Simulation summary

Crystal & Symmetry & Method & Result \\
\hline
Lu & P63/mmc & OFR2 & spin magnetic moment μS on the lutetium atom 0.00 μB \\
LuCo3 & R-3m & r²SCAN+D3 & spin magnetic moment μS on the lutetium atom 0.24 μB; spin magnetic moment μS on the cobalt atom 1.83 μB \\